First-principles data

Mn$_{4}$La$_{3}$O$_{12}$ [I4/mmm] by r2SCAN => E$_{f}$ -2.75 eV per atom
CsOsO3F3 [R3] by r2SCAN+rVV10 => E$_{f}$ -1.89 eV per atom